Computed values

Si(110), with one H on each top Si atom, recoil ejection of SiH from the surface, kick 50° from the outward normal at a random open azimuth to the group SiH as a whole, which has 3 Si-Si bonds to the surface and whose Si lies 1.22 Å below the highest atom, 1.25 nm² cell at 0 K, one trajectory after a recoil of 12.64 eV by r²SCAN molecular dynamics → potential energy gained by the system at time 8.91 fs 2.80 eV, potential energy gained by the system at time 18.6 fs 4.78 eV, potential energy gained by the system at time 28.6 fs 6.00 eV, potential energy gained by the system at time 40.76 fs 6.33 eV, potential energy gained by the system at time 54.9 fs 7.29 eV, potential energy gained by the system at time 70.25 fs 7.75 eV
pristine W(110), one impact of a neutral 25 eV F atom, incident along the normal, aimed at a point 0.1 Å from the highest W atom, on a line that passes 0.10 Å from W at the top and 1.48 Å from W 2.1 Å below the top, slab at 0 K, depths below the host's highest atom, negative above it by r²SCAN molecular dynamics (remark: the pseudopotentials make the closest collision's repulsion too high; one trajectory, not a mean) → potential energy gained by the system at time 23.2 fs -2.32 eV, potential energy gained by the system at time 63.8 fs 4.27 eV, potential energy gained by the system at time 147.8 fs 4.21 eV